We ran DFT (LDA) on GaAg$_{2}$SrGe (I4mm, No. 107) and found that its enthalpy of formation is -0.41 eV atom⁻¹.
We ran PET-OMat-S (machine-learned potential) on CaCu2Sn (P4/mmm) and found that its enthalpy of formation is -0.08 eV atom⁻¹.
When AlNaSTe (I2$_{1}$2$_{1}$2$_{1}$, No. 24) is calculated with DFT-PBEsol, the enthalpy of formation is -0.91 eV atom⁻¹.
We ran SevenNet-0 (machine-learned potential) on TiScS (P4/nmm, No. 129) and found that its enthalpy of formation is -1.27 eV atom⁻¹.
When PbBeS$_{2}$ (C2/m, No. 12) is calculated with DFT-PBEsol, the enthalpy of formation is -0.50 eV atom⁻¹.
When Al$_{5}$Ta (P4/mmm, No. 123) is calculated with PET-MAD-S 1.6 (machine-learned potential), the enthalpy of formation is -0.08 eV atom⁻¹.
We ran BEEF-vdW on RhMgRbCl$_{6}$ (P312, No. 149) and found that its enthalpy of formation is -1.49 eV atom⁻¹.
When Ag$_{3}$SO$_{4}$F (P-43m, No. 215) is calculated with TM, the enthalpy of formation is -0.91 eV atom⁻¹.
When ZrYBa$_{2}$O$_{6}$ (C2/m, No. 12) is calculated with DFT-PBEsol, the enthalpy of formation is -3.09 eV atom⁻¹.
We ran DFT (r2SCAN) on IrTi$_{6}$Sb (Pm-3, No. 200) and found that its enthalpy of formation is -0.52 eV atom⁻¹.
When Si$_{2}$C$_{3}$ (C2/m, No. 12) is calculated with WC (remark: doubtful: it includes the strain energy of another functional's geometry), the enthalpy of formation is 0.60 eV atom⁻¹.
We ran r²SCAN+D3(BJ) on LiK$_{2}$Sb (F-43m, No. 216) and found that its enthalpy of formation is -0.56 eV atom⁻¹.
We ran PET-MAD-S 1.6 (machine-learned potential) on K$_{3}$CsFr$_{2}$Br$_{6}$ (C2/m, No. 12) and found that its enthalpy of formation is -2.04 eV atom⁻¹.
We ran DFT (LDA) on Ga$_{5}$P$_{3}$Se$_{3}$ (Pmm2, No. 25) (remark: doubtful: it includes the strain energy of another functional's geometry) and found that its enthalpy of formation is -0.45 eV atom⁻¹.
When PdNiBa$_{2}$O$_{6}$ (P-3m1, No. 164) is calculated with r²SCAN+rVV10, the enthalpy of formation is -1.86 eV atom⁻¹.
When VTi$_{2}$WC$_{4}$ (R3m, No. 160) is calculated with optB88-vdW (remark: doubtful: it includes the strain energy of another functional's geometry), the enthalpy of formation is -0.61 eV atom⁻¹.
When Nb$_{3}$Ta$_{3}$Zr$_{2}$O$_{12}$ (P1, No. 1) is calculated with MS1, the enthalpy of formation is -2.73 eV atom⁻¹.
When ZnMg$_{3}$Cd$_{2}$S$_{6}$ (P1, No. 1) is calculated with DFT (r2SCAN), the enthalpy of formation is -1.27 eV atom⁻¹.
We ran DFT-PBEsol on ZnGe2 (Fm-3m) and found that its enthalpy of formation is 0.20 eV atom⁻¹.
When ZnMg$_{3}$Se$_{4}$ (Cm, No. 8) is calculated with hybrid DFT (HSE06), the enthalpy of formation is -1.27 eV atom⁻¹.
We ran hybrid DFT (HSE06) on NbTaMg$_{4}$N$_{6}$ (C2, No. 5) and found that its enthalpy of formation is -1.14 eV atom⁻¹.
When InSc$_{2}$LaN$_{4}$ (I4/mmm, No. 139) is calculated with vdW-DF (remark: doubtful: it includes the strain energy of another functional's geometry), the enthalpy of formation is -1.23 eV atom⁻¹.
We ran DFT (LDA) on TaNb2Mn3 (P4/mmm) and found that its enthalpy of formation is -0.18 eV atom⁻¹.
We ran r²SCAN+D3(BJ) on Ca2TlIO6 (R3) and found that its enthalpy of formation is -1.78 eV atom⁻¹.
When Be2GeTiP4 (I-4) is calculated with DFT (r2SCAN), the enthalpy of formation is -0.37 eV atom⁻¹.
We ran SevenNet-0+D3(BJ) (machine-learned potential) on Zr$_{3}$HfF$_{8}$ (R3m, No. 160) and found that its enthalpy of formation is -2.69 eV atom⁻¹.
When Pt$_{3}$Ge (I4/mcm, No. 140) is calculated with hybrid DFT (HSE06), the enthalpy of formation is -0.46 eV atom⁻¹.
When Al$_{3}$CuPt$_{2}$ (P-3m1, No. 164) is calculated with PET-OMat-S (machine-learned potential), the enthalpy of formation is -0.76 eV atom⁻¹.
When InK$_{2}$TlCl$_{4}$ (P2/m, No. 10) is calculated with hybrid DFT (HSE06), the enthalpy of formation is -1.52 eV atom⁻¹.
When TiP$_{2}$S$_{6}$ (R3, No. 146) is calculated with PET-OMAD-S+D3(BJ) (machine-learned potential), the enthalpy of formation is -0.68 eV atom⁻¹.
When cadmium metavanadate (Amm2, No. 38) is calculated with DFT (r2SCAN), the enthalpy of formation is -2.20 eV atom⁻¹.
When ZrV2C (P63/mmc) is calculated with r²SCAN+SOC, the enthalpy of formation is -0.29 eV atom⁻¹.